Bi2 F1 O5 Ta1 (#29)
functional: DFT (r2SCAN)
hole mass (along c): 1.6 m_e
hole mass (along a): 2.1 m_e

Al1 C2 S1 V4 (#187)
functional: DFT (r2SCAN)
states at the Fermi level: 0.65 per eV per atom

TiCu9In2 (R-3m)
functional: DFT (r2SCAN)
electrons per atom (filled shells, Ti 3d): 2.9
band centre from the Fermi level (filled shells, Ti 3d): -1.49 eV
electrons per atom (filled shells, Cu 3d): 9.8
band centre from the Fermi level (filled shells, Cu 3d): -3.13 eV
electrons per atom (filled shells, In 5s): 1.2
band centre from the Fermi level (filled shells, In 5s): -5.95 eV

Br4 Cs2 Hf1 I2 (#139)
functional: r2SCAN + spin-orbit coupling
valence spin splitting: 0.00 meV
valence spin splitting coefficient α: 0.00 eV Å
conduction spin splitting: 0.00 meV
conduction spin splitting coefficient α: 0.00 eV Å